## bare zinc-blende ZnS(110), surface Zn atom (bonded to 3 S, and to Cl of the adsorbate; level with the adsorbate-free surface's top heavy atom) beside reacted SiCl4 (split into Cl3Si (on S and Zn) and Cl (on Zn)), coverage 0.82 per nm²
r²SCAN+rVV10 results
remark: other products may be lower
shortest Zn-S bond distance: 2.27 angstrom
Zn-S bond length (max): 2.34 angstrom
d(Zn–Cl_ads): 2.54 angstrom